Computed values

clean InP(110) slab, Si atom (bonded to N and 3 C) of intact adsorbed SiMe3(NMe2), adsorbed at a surface density of 0.68 × 10¹⁴ per cm² by HSE06 ΔSCF on r2SCAN+rVV10 geometries (remark: its lab check passed, but had no case like this) -> core-level Si 2p3/2 binding energy (from the vacuum level of the adsorbate-free surface, calibrated to one measured line) 106.08 eV
bare Si0.5Ge0.5(100), with buckled dimers (p(2×2)), surface Si atom (bonded to Si and 2 Ge, and to In of the adsorbate; 0.4 Å below the adsorbate-free surface's top heavy atom) beside reacted InMe3 (split into CH3In (on Ge and Si), CH3 (on Ge) and CH3 (on Si)), coverage 0.82 per nm² by HSE06 ΔSCF on r2SCAN+rVV10 geometries (remark: its lab check passed, but had no case like this; one random arrangement of the alloy; other products may be lower) -> core-level Si 2p3/2 binding energy (from the vacuum level of the adsorbate-free surface, calibrated to one measured line) 104.13 eV, core-level Si 2p3/2 binding-energy shift (relative to the substrate's own line) -0.10 eV
F/Si(100)-(2×1) (1 ML, one F per dimer atom), surface Si atom (bonded to F and 2 Si, and to O of the adsorbate; 1.4 Å below the adsorbate-free surface's top heavy atom) beside reacted HCOOH (inserted into a surface Si-Si bond), adsorbed at a surface density of 0.85 × 10¹⁴ per cm² by r2SCAN ΔSCF on r2SCAN+rVV10 geometries (remark: other products may be lower) -> core-level Si 2p3/2 binding energy (from the vacuum level of the adsorbate-free surface, calibrated to one measured line) 107.42 eV, core-level Si 2p3/2 binding-energy shift (relative to the substrate's own line) 1.88 eV, initial-state part of the Si 2p3/2 shift (relative to the substrate's own line) 1.04 eV, final-state (screening) part of the Si 2p3/2 shift (relative to the substrate's own line) 0.84 eV
TiO2(110) (rutile, clean surface), Si atom (in SiH3; bonded to 3 H, and to O of the surface) of the adsorbed product of the step SiH3(NiPr2) → SiH3* + NiPr2*, adsorbed at a surface density of 0.87 × 10¹⁴ per cm² by PBEsol ΔSCF on r2SCAN+rVV10 geometries (remark: its lab check passed, but had no case like this; the product may have lower forms) -> core-level Si 2p3/2 binding energy (from the vacuum level of the adsorbate-free surface, calibrated to one measured line) 106.94 eV
bare NiSi(010), in the setting Pnma, whose b is the shortest axis, surface Si atom (bonded to 4 Ni, and to S of the adsorbate; level with the adsorbate-free surface's top heavy atom) beside reacted BuSH (split into C4H9S (on Si) and H (on Si)), coverage 0.89 per nm² by r2SCAN ΔSCF on r2SCAN+rVV10 geometries (remark: its lab check passed, but had no case like this; the thin slab distorts; the surface is metastable, as it has a lower form; other products may be lower) -> core-level Si 2p3/2 binding energy (from the Fermi level, calibrated to one measured line) 99.46 eV, core-level Si 2p3/2 binding-energy shift (relative to the substrate's own line) -0.11 eV, initial-state part of the Si 2p3/2 shift (relative to the substrate's own line) 0.02 eV, final-state (screening) part of the Si 2p3/2 shift (relative to the substrate's own line) -0.13 eV
Ta2O5 (amorphous, 4.7 surface OH per nm²), Si atom (in Cl3Si; bonded to 3 Cl, and to O of the surface) of reacted SiCl4 (split into Cl3Si (on O) and Cl (with no bond to the surface)), adsorbed at a surface density of 0.79 × 10¹⁴ per cm² by PBEsol ΔSCF on r2SCAN+rVV10 geometries (remark: its lab check passed, but had no case like this; one small patch, and a learned potential made the glass; the surface is metastable, as it has a lower form; other products may be lower) -> core-level Si 2p3/2 binding energy (from the vacuum level of the adsorbate-free surface, calibrated to one measured line) 107.34 eV
clean Cu2O(111) slab, Si atom (in C8H21N2Si; bonded to H and 2 N, and to O and Cu of the surface) of reacted SiH2(NEt2)2 (split into C8H21N2Si (on Cu and O) and H (on Cu)), adsorbed at a surface density of 0.81 × 10¹⁴ per cm² by r2SCAN ΔSCF on r2SCAN+rVV10 geometries (remark: its lab check passed, but had no case like this; another termination may be more stable; the surface is metastable, as it has a lower form; includes a rearrangement of the slab; other products may be lower) -> core-level Si 2p3/2 binding energy (from the vacuum level of the adsorbate-free surface, calibrated to one measured line) 106.86 eV
zinc-blende ZnS(110) with mixed molecular and dissociated H2S, one per top Zn, one third as SH and H, Si atom (in SiH3; bonded to 3 H, and to S of the surface) of the adsorbed product of the step S-H* + SiH3(NiPr2) → S-SiH3* + HNiPr2, adsorbed at a surface density of 0.82 × 10¹⁴ per cm² by HSE06 ΔSCF on r2SCAN+rVV10 geometries (remark: its lab check passed, but had no case like this; the surface is metastable, as it has a lower form; the product may have lower forms) -> core-level Si 2p3/2 binding energy (from the vacuum level of the adsorbate-free surface, calibrated to one measured line) 105.49 eV
fluorinated wurtzite-phase ZnO(10-10) carrying 11.9 F/nm², Si atom (in H2ISi; bonded to 2 H and I, and to F of the surface) of reacted SiH2I2 (split into FH2ISi (with F from the slab, with no bond to the surface) and I (on Zn)), adsorbed at a surface density of 0.75 × 10¹⁴ per cm² by HSE06 ΔSCF on r2SCAN+rVV10 geometries (remark: its lab check passed, but had no case like this; the surface is metastable, as it has a lower form; other products may be lower) -> core-level Si 2p3/2 binding energy (from the vacuum level of the adsorbate-free surface, calibrated to one measured line) 108.52 eV
clean (0001) surface of β-Si3N4, surface Si atom (bonded to 3 N, and to O of the adsorbate; 0.2 Å below the adsorbate-free surface's top heavy atom) beside intact adsorbed Ti(OiPr)4, adsorbed at a surface density of 0.67 × 10¹⁴ per cm² by PBEsol ΔSCF on r2SCAN+rVV10 geometries (remark: its lab check passed, but had no case like this; the surface is metastable, as it has a lower form) -> core-level Si 2p3/2 binding energy (from the vacuum level of the adsorbate-free surface, calibrated to one measured line) 106.98 eV, core-level Si 2p3/2 binding-energy shift (relative to the substrate's own line) 0.25 eV
hydroxylated α-quartz SiO2(10-10) with 7.6 vicinal silanol groups per nm², Si atom (in C5H16NSi, which has no bond to the surface; bonded to N and 3 C) of reacted SiMe3(NMe2) (turned into C5H16NSi (with H from the slab, with no bond to the surface)), adsorbed at a surface density of 0.76 × 10¹⁴ per cm² by r2SCAN ΔSCF on r2SCAN+rVV10 geometries (remark: its lab check passed, but had no case like this; other products may be lower) -> core-level Si 2p3/2 binding energy (from the vacuum level of the adsorbate-free surface, calibrated to one measured line) 107.29 eV, core-level Si 2p3/2 binding-energy shift (relative to the substrate's own line) -1.50 eV, initial-state part of the Si 2p3/2 shift (relative to the substrate's own line) -1.14 eV, final-state (screening) part of the Si 2p3/2 shift (relative to the substrate's own line) -0.36 eV
NH-terminated TiN(111) (1 ML of NH on the sites of the next N layer), Si atom (in ClH2Si; bonded to 2 H and Cl, and to N of the surface) of the adsorbed product of the step N-H* + SiH2Cl2 → N-SiH2Cl* + HCl, adsorbed at a surface density of 1.08 × 10¹⁴ per cm² by PBEsol ΔSCF on r2SCAN+rVV10 geometries (remark: its lab check passed, but had no case like this; an idealized termination; the product may have lower forms) -> core-level Si 2p3/2 binding energy (from the Fermi level, calibrated to one measured line) 101.52 eV
adsorbate-free CoSi2(111) cut to expose an intact Si-Co-Si sandwich layer, Si atom (bonded to 3 H, and to Co and Si of the surface) of intact adsorbed SiH3, adsorbed at a surface density of 0.91 × 10¹⁴ per cm² by r2SCAN ΔSCF on r2SCAN+rVV10 geometries (remark: its lab check passed, but had no case like this) -> core-level Si 2p3/2 binding energy (from the Fermi level, calibrated to one measured line) 99.90 eV, core-level Si 2p3/2 binding-energy shift (relative to the substrate's own line) 0.52 eV, initial-state part of the Si 2p3/2 shift (relative to the substrate's own line) 0.07 eV, final-state (screening) part of the Si 2p3/2 shift (relative to the substrate's own line) 0.45 eV
bare Ge(100) in the p(2×2) buckled-dimer reconstruction, Si atom (in SiH3; bonded to 3 H, and to Ge of the surface) of the adsorbed product of the step SiH3(NiPr2) → SiH3* + NiPr2*, adsorbed at a surface density of 0.78 × 10¹⁴ per cm² by PBEsol ΔSCF on r2SCAN+rVV10 geometries (remark: its lab check passed, but had no case like this; the product may have lower forms) -> core-level Si 2p3/2 binding energy (from the vacuum level of the adsorbate-free surface, calibrated to one measured line) 104.71 eV
clean (-111)-oriented monoclinic HfO2 surface, Si atom (in Cl3Si; bonded to 3 Cl, and to Hf of the surface) of the adsorbed product of the step SiCl3* → SiCl2* + Cl* (earlier: Si2Cl6 dissociates at its bond to SiCl3; SiCl3 = trichlorosilyl), adsorbed at a surface density of 0.76 × 10¹⁴ per cm² by HSE06 ΔSCF on r2SCAN+rVV10 geometries (remark: its lab check passed, but had no case like this; the product may have lower forms) -> core-level Si 2p3/2 binding energy (from the vacuum level of the adsorbate-free surface, calibrated to one measured line) 106.97 eV